First-principles data

GGA-PBEsol run on rhombohedral AlCu [R-3m] finished: density of states within about 0.2 eV of the Fermi energy = 0.346 states/eV per atom, Fermi velocity averaged over the Fermi surface = 8.873 10⁵ m/s
GGA-PBEsol run on Mn2STe [P3m1] (remark: not the ground state) finished: density of states within about 0.2 eV of the Fermi energy = 0.704 states/eV per atom, Fermi velocity averaged over the Fermi surface = 1.625 10⁵ m/s, spin polarization near the Fermi level = -58.37 %, largest on-site spin moment = 4.176 Bohr magnetons
GGA-PBEsol run on trigonal In2NSb [P3m1] (remark: doubtful) finished: density of states within about 0.2 eV of the Fermi energy = 0.280 states/eV per atom, Fermi velocity averaged over the Fermi surface = 7.680 10⁵ m/s
rSCAN run on NiCu2Sn [P-6m2] finished: density of states within about 0.2 eV of the Fermi energy = 0.576 states/eV per atom, Fermi velocity averaged over the Fermi surface = 5.961 10⁵ m/s
GFN1-xTB (tight binding) run on ReMo2WS8, isolated sheet finished: density of states within about 0.2 eV of the Fermi energy = 0.303 states/eV per atom
rSCAN run on rhombohedral RuV2CoO6 [R3] (remark: doubtful) finished: density of states within about 0.2 eV of the Fermi energy = 0.453 states/eV per atom, spin polarization near the Fermi level = 99.97 %, largest on-site spin moment = 2.523 Bohr magnetons
r²SCAN run on hexagonal In3Y2Mg3 [P-6m2] finished: density of states within about 0.2 eV of the Fermi energy = 0.577 states/eV per atom
LAK run on cubic CuNb [Pm-3m] (remark: doubtful) finished: density of states within about 0.2 eV of the Fermi energy = 0.532 states/eV per atom
r²SCAN run on Sn2WCrS8, sheet (remark: doubtful: the average over energy may be far from the value at the Fermi level itself, and can even change the other way) finished: density of states within about 0.2 eV of the Fermi energy = 0.368 states/eV per atom
DFT-LDA run on cubic NbTi3C4 [P-43m] finished: density of states within about 0.2 eV of the Fermi energy = 0.408 states/eV per atom
GGA-PBE run on cubic BaPbO3 [Pm-3m] (remark: doubtful) finished: density of states within about 0.2 eV of the Fermi energy = 0.171 states/eV per atom
GGA-PBEsol run on tetragonal Ni3Co3Fe2 [P-4m2], +3% [110]/[001] shear strain finished: density of states within about 0.2 eV of the Fermi energy = 0.760 states/eV per atom, spin polarization near the Fermi level = -54.49 %, largest on-site spin moment = 2.679 Bohr magnetons, strain energy = 5.098 meV atom⁻¹, τ_shear = 5.094 GPa